DFT results

compound; symmetry; case; experiment; theory; remark; result
Na3YBr6; P21/c; -; -; r2SCAN+rVV10; -; "energy above hull 7 meV/atom; cohesive energy 3.59 eV/atom; density 3.70 g/cm³"
CaGa2O4; P21/c; -; CaGa2O4 (phase not stated): refractive index 1.778 (at 589 nm, greatest principal value); DFT-HSE06; -; "electronic permittivity 3.09; refractive index 1.76; birefringence 0.050; reflectance below the gap 0.076; electronic polarisability 9.08 Å³ per formula unit"
AgCuIn2Se4; I-42m; -; -; r2SCAN with spin–orbit coupling; The undoped crystal's own electrons and holes change the coefficient by 10 μV/K or more up to 10¹⁹ per cm³ at 300 K, up to 10²⁰ at 600 K and up to 10²⁰ at 900 K, and the second set's often at heavier doping and lower temperature too. Those values, of which some even have their sign reversed, hang on the gap, and on giving electrons and holes the same relaxation time. r2SCAN usually makes a gap too narrow. HSE06 gives these bands a gap of 0.59 eV; "undoped Seebeck coefficient (300 K) -75 μV/K; undoped Seebeck coefficient (600 K) -62 μV/K; undoped Seebeck coefficient (900 K) -56 μV/K"
BaGa4O7; P63/m; T = 300 K; -; DFT-r2SCAN; -; "lattice thermal conductivity 5.8 W/(m K); isotopically pure lattice thermal conductivity 5.8 W/(m K); lattice thermal conductivity in 100 nm grains 3.6 W/(m K); lattice thermal diffusivity 2.3 mm²/s; isochoric heat capacity 2.48 MJ/(m³ K); heat capacity weighted anharmonic linewidth percent of frequency 2.0"
Sr4GeP4; P42/nmc; -; -; r2SCAN and r2SCAN+rVV10; -; static dielectric constant 16
C12H12Br2CdN2O2; P-1; n-type carriers; -; r2SCAN with spin–orbit coupling; -; "Seebeck coefficient at 900 K (doping 1e+18 per cm³) -708 μV/K; Seebeck coefficient at 900 K (doping 1e+19 per cm³) -509 μV/K; Seebeck coefficient at 900 K (doping 1e+20 per cm³) -310 μV/K; Seebeck coefficient at 900 K (doping 1e+21 per cm³) -106 μV/K"
gray As; R-3m; -; -; r2SCAN with spin–orbit coupling; The undoped crystal's own electrons and holes change the coefficient by 10 μV/K or more up to 10²⁰ per cm³ at 300 K, up to 10²¹ at 600 K and up to 10²¹ at 900 K, and the second set's often at heavier doping and lower temperature too. Those values hang on the overlap, and on giving electrons and holes the same relaxation time. r2SCAN can close a real gap. HSE06 gives these bands no gap; "undoped conductivity over relaxation time (300 K) 130 ×10¹⁸ per Ω m s; undoped conductivity over relaxation time (600 K) 130 ×10¹⁸ per Ω m s; undoped conductivity over relaxation time (900 K) 130 ×10¹⁸ per Ω m s"
CaYCuTeS2; Cmcm; -; -; DFT-r2SCAN; -; "vibrational free energy (50 K) 30 meV/atom; vibrational free energy (100 K) 26 meV/atom; vibrational free energy (200 K) 6 meV/atom; vibrational free energy (298 K) -25 meV/atom; vibrational free energy (600 K) -163 meV/atom; vibrational free energy (1000 K) -405 meV/atom"
CrSbO5; C2/c; T = 600 K; -; r2SCAN+U; -; "frequency below which heat is carried in 100 nm grains (50%) 72 cm-1; frequency below which heat is carried in 100 nm grains (90%) 217 cm-1"
Fe3C-type Pd3Si; -; p-type carriers; -; r2SCAN with spin–orbit coupling; The undoped crystal's own electrons and holes change the coefficient by 10 μV/K or more up to 10²¹ per cm³ at 300 K, up to 10²¹ at 600 K and up to 10²¹ at 900 K, and the second set's often at heavier doping and lower temperature too. Those values, of which some even have their sign reversed, hang on the overlap, and on giving electrons and holes the same relaxation time; "Seebeck coefficient at 900 K (doping 1e+18 per cm³) 4 μV/K; Seebeck coefficient at 900 K (doping 1e+19 per cm³) 4 μV/K; Seebeck coefficient at 900 K (doping 1e+20 per cm³) 5 μV/K; Seebeck coefficient at 900 K (doping 1e+21 per cm³) 15 μV/K"
BaPd; Cmcm; -; -; DFT-r2SCAN; -; "resistivity rise at 300 K 0.34 % per K; resistivity at 77 K 8.3 μΩ cm; resistivity of 8nm wire along best of three axes at 300 K 58 μΩ cm; current weighted mean free path at 300 K 30 nm; Drude lifetime at 300 K 53 fs; electronic thermal conductivity by Wiedemann Franz at 300 K 20 W/(m K)"
α-SrSiO3; C2/c; -; static permittivity 7 (approximate value); DFT-r2SCAN; -; "mean static permittivity 7.2; mean polar phonon 54 meV; mean phonon 54 meV"